Simulation summary

Formula & Case & Theory & Remark & Result \\
\hline
clean monoclinic ZrO2(-111) surface & Cl atom (bonded to Ta; Cl-Ta 2.32 Å) of intact adsorbed TaCl5, at a coverage of 0.75/nm² & HSE06 ΔSCF on r2SCAN+rVV10 geometries & its lab check passed, but had no case like this & core-level Cl 2p3/2 binding energy (from the vacuum level of the adsorbate-free surface, calibrated to one measured line) 203.69 eV \\
bare (111)-oriented rhodium surface & Cl atom (in Cl2Ti; bonded to Ti, and to Rh of the surface; one of 2 alike) of the adsorbed product of the step TiCl3* → TiCl2* + Cl* (earlier: TiCl4 dissociates at its bond to Cl), at a coverage of 1.01/nm² & PBEsol ΔSCF on r2SCAN+rVV10 geometries & its lab check passed, but had no case like this; the product may have lower forms & core-level Cl 2p3/2 binding energy (from the Fermi level, calibrated to one measured line) 198.45 eV \\
clean monoclinic HfO2(001) surface & Cl atom (bonded to O of the surface) of reacted Cl2 (split into Cl (on Hf) and Cl (on O)), at a coverage of 0.95/nm² & PBEsol ΔSCF on r2SCAN+rVV10 geometries & its lab check passed, but had no case like this; the surface is metastable, as it has a lower form; other products may be lower; less sure, as electrons probably drifted into a level that the hole pulls down & core-level Cl 2p3/2 binding energy (from the vacuum level of the adsorbate-free surface, calibrated to one measured line) 206.41 eV \\
Si(100)-(2×1):Cl with Cl–Si–Si–Cl dimers & surface Cl atom (bonded to Si of the adsorbate; 1.7 Å above the adsorbate-free surface's top heavy atom) beside reacted SiF2 (turned into ClF2Si (with Cl from the slab, on Si)), at a coverage of 0.85/nm² & PBEsol ΔSCF on r2SCAN+rVV10 geometries & its lab check passed, but had no case like this; other products may be lower & core-level Cl 2p3/2 binding energy (from the vacuum level of the adsorbate-free surface, calibrated to one measured line) 205.25 eV \\
bare Ta(110) & Cl atom (bonded to 3 Ta of the surface) of the adsorbed product of the step SiH2Cl2 → SiH2Cl* + Cl*, coverage 0.81 per nm² & r2SCAN ΔSCF on r2SCAN+rVV10 geometries & its lab check passed, but had no case like this; the product may have lower forms & core-level Cl 2p3/2 binding energy (from the Fermi level, calibrated to one measured line) 199.73 eV \\
α-cristobalite SiO2(101) with 4.9 Cl per nm² & surface Cl atom (bonded to Al of the adsorbate; 0.6 Å above the adsorbate-free surface's top heavy atom) beside reacted AlMe2Cl (split into CH3AlCl2 (with Cl from the slab, on Cl) and CH3 (on Si)), coverage 0.61 per nm² & r2SCAN ΔSCF on r2SCAN+rVV10 geometries & its lab check passed, but had no case like this; other products may be lower & core-level Cl 2p3/2 binding energy (from the vacuum level of the adsorbate-free surface, calibrated to one measured line) 204.61 eV \\
bare (111)-oriented aluminum surface & Cl atom (in AlCl2; bonded to Al) of the adsorbed product of the step AlCl3 → AlCl2* + Cl*, at a coverage of 0.91/nm² & RPBE ΔSCF on r2SCAN+rVV10 geometries & its lab check passed, but had no case like this; the product may have lower forms & core-level Cl 2p3/2 binding energy (from the Fermi level, calibrated to one measured line) 198.86 eV \\
bare (100)-oriented copper surface & Cl atom (bonded to Mo, and to 2 Cu of the surface) of intact adsorbed MoO2Cl2, at a coverage of 0.99/nm² & RPBE ΔSCF on r2SCAN+rVV10 geometries & its lab check passed, but had no case like this; at best metastable, as a reacted form is lower & core-level Cl 2p3/2 binding energy (from the Fermi level, calibrated to one measured line) 198.45 eV \\
clean (111) surface of Cu2O & Cl atom (in CH3AlCl; bonded to Al, and to Cu of the surface) of reacted AlMe2Cl (split into CH3AlCl (on Cu and O) and CH3O (with O from the slab, with no bond to the surface)), at a coverage of 0.81/nm² & r2SCAN ΔSCF on r2SCAN+rVV10 geometries & its lab check passed, but had no case like this; another termination may be more stable; the surface is metastable, as it has a lower form; other products may be lower & core-level Cl 2p3/2 binding energy (from the vacuum level of the adsorbate-free surface, calibrated to one measured line) 204.84 eV \\
bare Ir(111) & Cl atom (bonded to Nb, and to Ir of the surface; one of 4 alike) of intact adsorbed NbCl5, coverage 0.98 per nm² & RPBE ΔSCF on r2SCAN+rVV10 geometries & its lab check passed, but had no case like this & core-level Cl 2p3/2 binding energy (from the Fermi level, calibrated to one measured line) 198.19 eV \\
bare (110)-oriented niobium surface & Cl atom (bonded to 3 Nb of the surface) of the adsorbed product of the step MoCl5 → MoCl4* + Cl*, at a coverage of 0.81/nm² & PBEsol ΔSCF on r2SCAN+rVV10 geometries & its lab check passed, but had no case like this; the product may have lower forms & core-level Cl 2p3/2 binding energy (from the Fermi level, calibrated to one measured line) 199.58 eV \\
clean anatase TiO2(101) surface & Cl atom (bonded to Cl) of intact adsorbed Cl2, at a coverage of 0.86/nm² & PBEsol ΔSCF on r2SCAN+rVV10 geometries & its lab check passed, but had no case like this; less sure, as electrons probably drifted into a level that the hole pulls down & core-level Cl 2p3/2 binding energy (from the vacuum level of the adsorbate-free surface, calibrated to one measured line) 206.35 eV \\
hydroxylated α-Al2O3(1-102), with 4.1 terminal OH and 4.1 bridging OH per nm² & Cl atom (bonded to Al of the surface; accepting 2 H bonds from O) of reacted SiMe3Cl (split into C3H9Si (on O) and Cl (on Al)), coverage 0.82 per nm² & PBEsol ΔSCF on r2SCAN+rVV10 geometries & its lab check passed, but had no case like this; other products may be lower & core-level Cl 2p3/2 binding energy (from the vacuum level of the adsorbate-free surface, calibrated to one measured line) 203.65 eV \\
clean (100) surface of TiN & Cl atom (bonded to Ga, and to Ti of the surface) of intact adsorbed GaCl3, at a coverage of 0.86/nm² & r2SCAN ΔSCF on r2SCAN+rVV10 geometries & its lab check passed, but had no case like this; partly dissociated, with a bond stretched by over 18%; at best metastable, as a reacted form is lower & core-level Cl 2p3/2 binding energy (from the Fermi level, calibrated to one measured line) 198.48 eV \\